Simulation summary

compound  space group  case  functional  result
LaTh3Zn2(110)  Fmm2  4.8 Å film  PBEsol  surface energy per unit area 1.2 J/m²
RhNiAs(100)  P4/nmm  3.6 Å film  PBEsol  calculated bandgap energy 0.0 eV